Crystal  Space group  System  Theory  Result  measured
10H-silicon carbide  P3m1  -  B3LYP  theoretical smallest direct gap 4.879 eV  SiC (cubic, F-43m): smallest direct gap = 6.0 eV (300 K)
MgInCl5  Immm  -  DFT-HSE06  onset of strong absorption (10 per μm) 4.483 eV; reflectance at 589 nm 7.842 %; refractive index at 589 nm 1.778; extinction coefficient at 589 nm 0.000; refractive index at 193 nm 1.968; extinction coefficient at 193 nm 0.156  -
VNiSi3  P2/m  on the lattice of HfNiSi3  DFT-PBEsol  density of states within about 0.2 eV of the Fermi level 0.578 states/eV per atom; spin polarisation near the Fermi level 56.92 %; largest spin moment on one atom 1.350 μB  -
GdAgOSe  P4/nmm  -  SevenNet-l3i5 (machine-learned potential)  elastic constant C44 18.33 GPa; Poisson's ratio (Hill average) 0.328; longitudinal speed of sound in a polycrystal 3.661 km/s; transverse speed of sound in a polycrystal 1.853 km/s; elastic Debye temperature 232.0 K  -
In3AlNAs3  P3m1  -  MS-B86bl  volume 24 Å³ per atom  -
Mo  P63/mmc  -  PBEsol+SOC  density of states within about 0.2 eV of the Fermi level 1.284 states/eV per atom; mean Fermi velocity 5.089 10⁵ m/s; energy relative to the bcc structure 446.7 meV/atom  -
Ni2CoCuIn2  P3m1  +1.5% biaxial strain parallel to (0001)  DFT-PBEsol  volume 14 Å³ per atom  -
Sn8Bi2AsP3  Pm  -  SCAN+rVV10  density of states within about 0.4 eV of the Fermi level 0.359 states/eV per atom  -
Sc4ZrAg  P4/mmm  -  MACE-MPA-0 (machine-learned potential)  lowest optical phonon at the zone centre (negative if imaginary) 64.54 cm⁻¹  -
InAl7As7P  Cm  -  PET-OMat-S (machine-learned potential)  volume 24 Å³ per atom  -
WAg2Ni2  C2/m  -  AM05  density of states within about 0.2 eV of the Fermi level 0.399 states/eV per atom  -
HfAlGe  Cmcm  -  rMS-RPBEl  volume 18 Å³ per atom  -
CO2  P42/mnm  at 1 GPa  PBEsol+D3(BJ)  mean electron mass 0.77 electron masses  -
CdSnS  P3m1  -  DFT-PBEsol  energy of formation -0.2 eV per atom  -
Pd2AlSn  P2_1/c  uniaxial [001] strain of -0.8%  DFT-r2SCAN  theoretical band gap 0.0 eV  -
Ti5Ga6  Cmmm  -  MACE-MPA-0 (machine-learned potential)  shear modulus (Hill average) 59.43 GPa; Young's modulus (Hill average) 153.0 GPa; Poisson's ratio (Hill average) 0.287; longitudinal speed of sound in a polycrystal 5.630 km/s; transverse speed of sound in a polycrystal 3.076 km/s; elastic Debye temperature 407.0 K  -